Computed values

Q: What does r2SCAN give for InGa3Al4Sb8 (R3m, no. 160)?
A: The single-crystal elastic constant C13 is 26.40 GPa, the single-crystal elastic constant C33 is 107.5 GPa, the single-crystal elastic constant C44 is 27.85 GPa, the VRH Poisson's ratio is 0.252, the empirical Vickers hardness estimate is 4.762 GPa and the longitudinal acoustic velocity (polycrystalline average) is 4.414 km s⁻¹.

Q: What does r2SCAN give for Co2Cu2Al (I4/mmm) (remark: doubtful: it relaxed to a cell whose proportions differ from the given one's by over 8%)?
A: The single-crystal elastic constant C13 is 151.4 GPa, the single-crystal elastic constant C33 is 160.7 GPa, the single-crystal elastic constant C44 is 139.2 GPa, the largest local magnetic moment (spin contribution) is 1.597 Bohr magnetons, the VRH Poisson's ratio is 0.330 and the longitudinal acoustic velocity (polycrystalline average) is 5.589 km s⁻¹.